{"compound": "amorphous In-Ga-Zn oxide (In:Ga:Zn = 5:1:3)", "system": "O atom (bonded to 2 In and 1 Ga; 3.67 Å from the defect) at interstitial H (charge +1; as a hydroxyl; nearest metals Zn at 2.4 Å, In at 2.5 Å, In at 2.8 Å, In at 3.0 Å and In at 3.1 Å)", "method": "DFT-r2SCAN", "remark": "such values missed their lab check; a learned potential made the glass", "¹⁷O quadrupole coupling constant (C_Q) [MHz]": 5.42, "quadrupolar asymmetry": 0.36}
{"compound": "amorphous In-Ga-O with In:Ga = 1:2", "system": "O atom (bonded to 2 In and 1 Ga at 1.86 to 2.17 Å), undefected host, quenched structure no. 2", "method": "LAK on r²SCAN geometries", "remark": "such values missed their lab check; a learned potential made the glass", "¹⁷O quadrupole coupling constant (C_Q) [MHz]": -3.54}
{"compound": "amorphous InGaZnO4 quenched at 270 K/ps", "system": "O atom (bonded to 2 Ga and 2 Zn; 2.61 Å from the defect) at an O vacancy (charge 0; the missing O was bonded to 1 In, 2 Ga and 1 Zn; nearest metals In at 1.2 Å, Ga at 1.7 Å, Ga at 2.3 Å, Zn at 2.6 Å and In at 3.6 Å)", "method": "LAK on r²SCAN geometries", "remark": "such values missed their lab check; a learned potential made the glass", "¹⁷O quadrupole coupling constant (C_Q) [MHz]": 3.15}
{"compound": "amorphous In-Ga-O with In:Ga = 3:1", "system": "O atom (bonded to 4 In; to 3 In without the defect; 3.96 Å from the defect) at an O vacancy (charge 0; the missing O was bonded to 4 In; nearest metals In at 1.9 Å, In at 2.1 Å, In at 2.3 Å, In at 3.0 Å and Ga at 3.2 Å)", "method": "DFT-r2SCAN", "remark": "such values missed their lab check; a learned potential made the glass; it may ionize in a larger cell", "¹⁷O quadrupole coupling constant (C_Q) [MHz]": 3.32, "quadrupolar asymmetry": 0.39}
{"compound": "amorphous In-Zn-O with In:Zn = 1:1", "system": "O atom (bonded to 1 In and 3 Zn; 2.71 Å from the defect) at an O vacancy (charge +2; the missing O was bonded to 3 In; nearest metals In at 1.9 Å, In at 2.1 Å, In at 2.6 Å, Zn at 2.9 Å and Zn at 3.3 Å)", "method": "LAK on r²SCAN geometries", "remark": "such values missed their lab check; a learned potential made the glass", "¹⁷O quadrupole coupling constant (C_Q) [MHz]": -2.03}
{"compound": "amorphous multicomponent oxide with In, Ga and Zn cations in a mole ratio of 1:1:2", "system": "O atom (bonded to 1 In, 1 Ga and 1 Zn at 1.80 to 2.14 Å), undefected host, quenched structure no. 4", "method": "HSE06 on r²SCAN geometries", "remark": "such values missed their lab check; a learned potential made the glass", "¹⁷O quadrupole coupling constant (C_Q) [MHz]": 5.90}
{"compound": "amorphous In-Ga-O with In:Ga = 1:1", "system": "O atom (bonded to 2 In and 2 Ga; to 1 In and 2 Ga without the defect; 2.96 Å from the defect) at an O vacancy (charge 0; the missing O was bonded to 3 In; nearest metals In at 1.7 Å, In at 1.9 Å, In at 2.6 Å, Ga at 3.4 Å and Ga at 3.5 Å)", "method": "HSE06 on r²SCAN geometries", "remark": "such values missed their lab check; a learned potential made the glass", "¹⁷O quadrupole coupling constant (C_Q) [MHz]": -2.97}
{"compound": "amorphous multicomponent oxide with In, Ga and Zn cations in a mole ratio of 4:2:3", "system": "O atom (bonded to 2 In and 2 Zn; 3.78 Å from the defect) at interstitial H (charge -1; as a hydroxyl; nearest metals Zn at 2.3 Å, Ga at 2.3 Å, Zn at 2.6 Å, Zn at 2.7 Å and In at 2.7 Å)", "method": "DFT-r2SCAN", "remark": "such values missed their lab check; a learned potential made the glass; metals trap two of the electrons, and in HSE06 such forms are almost never as stable as charge +1", "¹⁷O quadrupole coupling constant (C_Q) [MHz]": 1.38, "quadrupolar asymmetry": 0.65}
{"compound": "amorphous In-Zn-O with In:Zn = 1:3", "system": "O atom (bonded to 1 In and 3 Zn; 3.30 Å from the defect) at interstitial H (charge -1; as a hydroxyl; nearest metals Zn at 2.3 Å, Zn at 2.4 Å, Zn at 2.5 Å, Zn at 2.7 Å and Zn at 2.9 Å)", "method": "DFT-r2SCAN", "remark": "such values missed their lab check; a learned potential made the glass; it may ionize in a larger cell; metals trap two of the electrons, and in HSE06 such forms are almost never as stable as charge +1; includes a lasting rearrangement of the glass", "¹⁷O quadrupole coupling constant (C_Q) [MHz]": 2.82, "quadrupolar asymmetry": 0.46}
{"compound": "amorphous In-Ga-Zn oxide (In:Ga:Zn = 2:2:1)", "system": "O atom (bonded to 3 In and 1 Ga; 2.94 Å from the defect) at interstitial H (charge -1; as a hydroxyl; nearest metals In at 2.6 Å, In at 2.8 Å, In at 2.9 Å, Ga at 3.0 Å and In at 3.1 Å)", "method": "HSE06 on r²SCAN geometries", "remark": "such values missed their lab check; a learned potential made the glass; the structure isn't a minimum in HSE06; metals trap two of the electrons, and in HSE06 such forms are almost never as stable as charge +1; includes a lasting rearrangement of the glass", "¹⁷O quadrupole coupling constant (C_Q) [MHz]": 1.66}
{"compound": "amorphous In2O3", "system": "O atom (bonded to 3 In at 2.08 to 2.20 Å) (the lower in coupling of 2 such), defect-free, quenched sample 1", "method": "LAK on r²SCAN geometries", "remark": "such values missed their lab check; a learned potential made the glass", "¹⁷O quadrupole coupling constant (C_Q) [MHz]": 2.50}
{"compound": "amorphous multicomponent oxide with In, Ga and Zn cations in a mole ratio of 2:3:1", "system": "O atom (bonded to 1 In, 1 Ga and 1 Zn; 2.98 Å from the defect) at an O vacancy holding one H (charge +1; as H on metal; the missing O was bonded to 1 In and 2 Ga; nearest metals Ga at 1.8 Å, In at 2.2 Å, Ga at 2.9 Å, Ga at 3.4 Å and Ga at 3.6 Å)", "method": "DFT-r2SCAN", "remark": "such values missed their lab check; a learned potential made the glass; includes a lasting rearrangement of the glass", "¹⁷O quadrupole coupling constant (C_Q) [MHz]": 4.24, "quadrupolar asymmetry": 0.46}
{"compound": "amorphous multicomponent oxide with In, Ga and Zn cations in a mole ratio of 1:3:6", "system": "O atom (bonded to 1 In, 1 Ga and 2 Zn; 3.71 Å from the defect) at interstitial H (charge +1; as a hydroxyl; nearest metals Zn at 2.4 Å, Zn at 2.5 Å, Zn at 2.7 Å, Ga at 2.9 Å and In at 2.9 Å)", "method": "DFT-r2SCAN", "remark": "such values missed their lab check; a learned potential made the glass", "¹⁷O quadrupole coupling constant (C_Q) [MHz]": 2.56, "quadrupolar asymmetry": 0.65}
{"compound": "amorphous multicomponent oxide with In, Ga and Zn cations in a mole ratio of 4:1:1", "system": "O atom (bonded to 3 In; 3.25 Å from the defect) at an O vacancy holding one H (charge -1; as H on metal; the missing O was bonded to 1 In and 2 Ga; nearest metals Zn at 1.7 Å, In at 1.8 Å, In at 2.3 Å, In at 2.4 Å and Ga at 3.5 Å)", "method": "HSE06 on r²SCAN geometries", "remark": "such values missed their lab check; a learned potential made the glass; metals trap two of the electrons, and in HSE06 such forms are almost never as stable as charge +1", "¹⁷O quadrupole coupling constant (C_Q) [MHz]": 5.49}
{"compound": "amorphous multicomponent oxide with In, Ga and Zn cations in a mole ratio of 10:1:1", "system": "O atom (bonded to 3 In at 2.08 to 2.17 Å) (the higher in coupling of 2 such), undefected host, quenched structure no. 4", "method": "HSE06 on r²SCAN geometries", "remark": "such values missed their lab check; a learned potential made the glass", "¹⁷O quadrupole coupling constant (C_Q) [MHz]": 5.48}
{"compound": "amorphous Ga-Zn-O with Ga:Zn = 1:2", "system": "O atom (bonded to 1 Ga and 2 Zn at 1.81 to 1.98 Å), undefected host, quenched structure no. 1", "method": "HSE06 on r²SCAN geometries", "remark": "such values missed their lab check; a learned potential made the glass; the sign means little, as η is near 1", "¹⁷O quadrupole coupling constant (C_Q) [MHz]": 4.33}
{"compound": "amorphous multicomponent oxide with In, Ga and Zn cations in a mole ratio of 1:3:2", "system": "O atom (bonded to 2 Ga and 1 Zn; 2.94 Å from the defect) at an O vacancy (charge 0; the missing O was bonded to 3 Ga; nearest metals Ga at 1.4 Å, Ga at 1.7 Å, Ga at 2.1 Å, Ga at 3.5 Å and Ga at 3.5 Å)", "method": "LAK on r²SCAN geometries", "remark": "such values missed their lab check; a learned potential made the glass", "¹⁷O quadrupole coupling constant (C_Q) [MHz]": 4.51}
{"compound": "amorphous multicomponent oxide with In, Ga and Zn cations in a mole ratio of 3:1:1", "system": "O atom (bonded to 2 In, 1 Ga and 1 Zn at 1.99 to 2.18 Å), undefected host, quenched structure no. 1", "method": "r²SCAN with semicore states", "remark": "such values missed their lab check; a learned potential made the glass", "¹⁷O quadrupole coupling constant (C_Q) [MHz]": 2.36}
{"compound": "amorphous multicomponent oxide with In, Ga and Zn cations in a mole ratio of 2:1:1", "system": "O atom (bonded to 2 Ga and 2 Zn; 2.62 Å from the defect) at an O vacancy holding one H (charge +1; as H on metal; the missing O was bonded to 2 Ga and 1 Zn; nearest metals Ga at 1.9 Å, Zn at 1.9 Å, Ga at 2.4 Å, Ga at 2.4 Å and Ga at 3.4 Å)", "method": "LAK on r²SCAN geometries", "remark": "such values missed their lab check; a learned potential made the glass; the sign means little, as η is near 1", "¹⁷O quadrupole coupling constant (C_Q) [MHz]": 2.47}
{"compound": "amorphous In-Zn-O with In:Zn = 1:2", "system": "O atom (bonded to 1 In and 3 Zn; 2.49 Å from the defect) at an O vacancy holding one H (charge -1; as H on metal; the missing O was bonded to 1 In and 3 Zn; nearest metals In at 1.9 Å, Zn at 1.9 Å, Zn at 2.3 Å, Zn at 2.4 Å and Zn at 3.6 Å)", "method": "LAK on r²SCAN geometries", "remark": "such values missed their lab check; a learned potential made the glass; it may ionize in a larger cell; metals trap two of the electrons, and in HSE06 such forms are almost never as stable as charge +1", "¹⁷O quadrupole coupling constant (C_Q) [MHz]": 0.75}
{"compound": "amorphous multicomponent oxide with In, Ga and Zn cations in a mole ratio of 3:1:2", "system": "O atom (bonded to 3 In and 1 Zn; 2.94 Å from the defect) at interstitial H (charge +1; as a hydroxyl; nearest metals In at 2.4 Å, In at 2.6 Å, In at 2.8 Å, In at 2.9 Å and In at 3.4 Å)", "method": "LAK on r²SCAN geometries", "remark": "such values missed their lab check; a learned potential made the glass", "¹⁷O quadrupole coupling constant (C_Q) [MHz]": -2.69}
{"compound": "amorphous multicomponent oxide with In, Ga and Zn cations in a mole ratio of 2:1:3", "system": "O atom (bonded to 2 In and 2 Zn; 3.81 Å from the defect) at interstitial H (charge -1; as H on metal; nearest metals Zn at 1.6 Å, Zn at 1.9 Å, Zn at 2.1 Å, Zn at 2.3 Å and Zn at 3.0 Å)", "method": "LAK on r²SCAN geometries", "remark": "such values missed their lab check; a learned potential made the glass; usually not the lowest form at this charge; the sign means little, as η is near 1", "¹⁷O quadrupole coupling constant (C_Q) [MHz]": 1.44}
{"compound": "amorphous multicomponent oxide with In, Ga and Zn cations in a mole ratio of 2:1:2", "system": "O atom (bonded to 2 In and 2 Zn; 3.03 Å from the defect) at an O vacancy holding one H (charge -1; as H on metal; the missing O was bonded to 1 In, 1 Ga and 2 Zn; nearest metals Ga at 1.5 Å, In at 1.9 Å, Zn at 2.2 Å, In at 3.0 Å and In at 3.6 Å)", "method": "HSE06 on r²SCAN geometries", "remark": "such values missed their lab check; a learned potential made the glass; metals trap two of the electrons, and in HSE06 such forms are almost never as stable as charge +1", "¹⁷O quadrupole coupling constant (C_Q) [MHz]": -2.60}
{"compound": "amorphous In-Zn oxide (In:Zn = 1:5)", "system": "O atom (bonded to 1 In and 3 Zn; 2.86 Å from the defect) at an O vacancy holding one H (charge +1; as H on metal; the missing O was bonded to 4 Zn; nearest metals Zn at 2.0 Å, Zn at 2.1 Å, Zn at 2.2 Å, Zn at 2.6 Å and Zn at 3.6 Å)", "method": "DFT-r2SCAN", "remark": "such values missed their lab check; a learned potential made the glass; includes a lasting rearrangement of the glass", "¹⁷O quadrupole coupling constant (C_Q) [MHz]": -2.30, "quadrupolar asymmetry": 0.85}